First-principles data

We ran optB88-vdW//r2SCAN+rVV10 on the reaction HfCl4 → HfCl3* + Cl* at a full inhibitor layer of 1-hexene (bound by BuCHCH2 → C6H11* + ½ H2; 4.4 per nm²) on Ru (0001), bare (1.57 nm² cell) (remark: not checked against measurements; the inhibitors move aside, over an unknown barrier; the top may be a constrained point on the way into the layer) and found that its transition-state energy relative to the separated reactants is 0.64 eV and its ΔETS = ETS(with inhibitor) − ETS(without inhibitor), best site on each surface is 2.89 eV. We ran r2SCAN+rVV10 on the reaction Ru(tmm)(CO)3 → Ru(tmm)(CO)2* + CO* (Ru(tmm)(CO)3 = tricarbonyl(trimethylenemethane)ruthenium) at a full inhibitor layer of iodoethane (bound by EtI → C2H5* + I*; 1.7 per nm²) on clean (100)-oriented TiN surface (1.78 nm² cell) (remark: not checked against measurements; an unconfirmed saddle) and found that its transition-state energy relative to the separated reactants is -0.21 eV and its ΔETS = ETS(with inhibitor) − ETS(without inhibitor), best site on each surface is 0.56 eV. When the reaction [C8H17O3P]H* + HfCp(NMe2)3 → [C8H17O3P]Hf(C5H5)(NMe2)2* + HNMe2 (HfCp(NMe2)3 = (cyclopentadienyl)tris(dimethylamido)hafnium) at a full inhibitor layer of octylphosphonic acid (bound by OctPO3H2 + OH* → PC8H17O3* + H* + H2O; 5.0 per nm²), less one molecule per cell, on amorphous HfO2 with 6.7 OH per nm² (1.19 nm² cell) is calculated with optB88-vdW//r2SCAN+rVV10 (remark: not checked against measurements; from a constrained structure, not a true saddle; one patch of a glass that a learned potential made; the reference layer relaxed to a lower form), the transition-state energy relative to the separated reactants is 4.04 eV and the activation energy from the adsorbed state is 5.14 eV. We ran r2SCAN+rVV10 on the reaction Ru(EtCp)2 → Ru(EtCp)* + EtCp* (Ru(EtCp)2 = bis(ethylcyclopentadienyl)ruthenium) at a full inhibitor layer of butyltrihydroxysilane (bound by Si(nBu)(OH)3 → SiC4H11O3* + ½ H2; 5.4 per nm²) on Cu (111), bare (1.48 nm² cell) (remark: not checked against measurements; a surface atom is drawn up, over an unknown barrier; from a constrained structure, not a true saddle; the reference layer relaxed to a lower form) and found that its transition-state energy relative to the separated reactants is 4.28 eV and its activation energy from the adsorbed state is 4.82 eV. When the reaction Si(OH)(OtBu)3 → Si(OtBu)3* + OH* (Si(OH)(OtBu)3 = tris(tert-butoxy)(hydroxy)silane) at a full inhibitor layer of butanethiol (bound by BuSH → C4H9S* + ½ H2; 6.1 per nm²), less one molecule per cell, on W (110), bare (1.48 nm² cell) is calculated with r2SCAN+rVV10 (remark: not checked against measurements; a surface atom is drawn up, over an unknown barrier; from a constrained structure, not a true saddle; its electronic state is in doubt; the reference layer relaxed to a lower form), the transition-state energy relative to the separated reactants is 6.70 eV, the activation energy from the adsorbed state is 7.44 eV and the ΔETS = ETS(with inhibitor) − ETS(without inhibitor), best site on each surface is 8.66 eV. When the reaction [C6H6N]H* + Hf(NMe2)4 → [C6H6N]Hf(NMe2)3* + HNMe2 (Hf(NMe2)4 = tetrakis(dimethylamido)hafnium) at a full inhibitor layer of aniline (bound by aniline → aniline*; 0.9 per nm²) on a-Al2O3 surface covered with fluorine at 7.2 atoms/nm² (1.11 nm² cell) is calculated with HSE06-D3(BJ)//r2SCAN+rVV10 (remark: not checked against measurements; an unconfirmed saddle; one patch of a glass that a learned potential made; the slab has a lower form), the transition-state energy relative to the separated reactants is -1.00 eV and the activation energy from the adsorbed state is 0.50 eV. We ran r2SCAN+rVV10 on the reaction Ru(tmm)(CO)3 → Ru(tmm)(CO)2* + CO (Ru(tmm)(CO)3 = tricarbonyl(trimethylenemethane)ruthenium) at a full inhibitor layer of (dimethylamino)trimethylsilane (bound by SiMe3(NMe2) → SiC3H9* + C2H6N*; 0.7 per nm²) on SiO2 (amorphous, dried, strained exposed Si, 1.4 free OH/nm²) (1.45 nm² cell) (remark: not checked against measurements; one patch of a glass that a learned potential made; the slab has a lower form) and found that its transition-state energy relative to the separated reactants is 0.88 eV, its activation energy from the adsorbed state is 1.63 eV, its ΔETS = ETS(with inhibitor) − ETS(without inhibitor), best site on each surface is -0.26 eV, its reaction energy from the separated reactants to the adsorbed products is 0.64 eV and its reaction energy from the separated reactants to the separated products is 0.89 eV. We ran optB88-vdW//r2SCAN+rVV10 on the reaction O-H* + Mo(cht)(CO)3 → O-Mo(CO)3(cht·H)* (Mo(cht)(CO)3 = tricarbonyl(cycloheptatriene)molybdenum) on model of the native oxide film on cobalt, wurtzite CoO(0001) with bridging OH at a surface density of 5.7 nm⁻² (1.40 nm² cell) (remark: r2SCAN+rVV10 missed its lab check on barriers; this method nearly closes the oxide's gap) and found that its transition-state energy relative to the separated reactants is -0.15 eV. When the reaction Ru(chd)(CO)3 → Ru(chd)(CO)2* + CO* (Ru(chd)(CO)3 = tricarbonyl(1,3-cyclohexadiene)ruthenium) on Pt (111), bare (1.07 nm² cell) is calculated with RPBE//r2SCAN+rVV10 (remark: r2SCAN+rVV10 missed its lab check on barriers; a higher saddle may lie on the way; an unconfirmed saddle; its electronic state is in doubt), the transition-state energy relative to the separated reactants is 0.03 eV. We ran rev-vdW-DF2//r2SCAN+rVV10 on the reaction MoO2Cl2 → MoO2Cl* + Cl* at a full inhibitor layer of (dimethylamino)trimethylsilane (bound by SiMe3(NMe2) + H* → SiC3H9* + C2H7N; 2.8 per nm²), less one molecule per cell, on ZnO(0001) (wurtzite, hydroxylated, bridging OH 5.6/nm²) (1.44 nm² cell) (remark: not checked against measurements; the polar slab has an unscreened field) and found that its transition-state energy relative to the separated reactants is -1.57 eV, its activation energy from the adsorbed state is 0.43 eV, its ΔETS = ETS(with inhibitor) − ETS(without inhibitor), best site on each surface is 1.38 eV and its reaction energy from the separated reactants to the adsorbed products is -2.29 eV. When the reaction CoCp2 → Co(C5H5)* + C5H5* (CoCp2 = bis(cyclopentadienyl)cobalt) at a full inhibitor layer of aniline (bound by aniline → C6H6N* + ½ H2; 2.0 per nm²), less one molecule per cell, on bare Co(0001) (1.47 nm² cell) is calculated with rev-vdW-DF2//r2SCAN+rVV10 (remark: not checked against measurements; from a constrained structure, not a true saddle; the top may be a constrained point on the way into the layer), the transition-state energy relative to the separated reactants is -0.46 eV and the ΔETS = ETS(with inhibitor) − ETS(without inhibitor), best site on each surface is 0.40 eV. When the reaction Ru(PhEt)(Et-chd) → Ru(PhEt)* + Et-chd (Ru(PhEt)(Et-chd) = (1-ethyl-1,4-cyclohexadiene)(ethylbenzene)ruthenium) on amorphous Si3N4 functionalized with fluorine at 4.3 atoms/nm² and NH at 4.3 groups/nm² (1.16 nm² cell) is calculated with r2SCAN+rVV10 (remark: this method missed its lab check on barriers; a higher saddle may lie on the way; a lower path may exist; an approximate top, which may be no true saddle; its edge-sharing tetrahedra may be unusually reactive; one patch of a glass that a learned potential made; the slab has a lower form), the transition-state energy relative to the separated reactants is 1.09 eV. When the reaction [C6H5N]H* + InCp → [C6H5N]In* + CpH (InCp = (cyclopentadienyl)indium) at a full inhibitor layer of aniline (bound by aniline → C6H6N* + ½ H2; 2.6 per nm²) on Mo (110), bare (1.54 nm² cell) is calculated with rev-vdW-DF2//r2SCAN+rVV10 (remark: not checked against measurements; an unconfirmed saddle), the transition-state energy relative to the separated reactants is 1.21 eV and the activation energy from the adsorbed state is 1.71 eV. We ran HSE06-D3(BJ)//r2SCAN+rVV10 on the reaction Ge-H* + MoO2Cl2 → Ge-MoO2Cl* + HCl on Si0.5Ge0.5(100) surface in which each Si–Ge dimer has OH on Si and H on Ge, with the OH alternating between the two sides of the row (1.22 nm² cell) (remark: r2SCAN+rVV10 missed its lab check on barriers; a lower path may exist; one random arrangement of the alloy) and found that its transition-state energy relative to the separated reactants is 0.11 eV.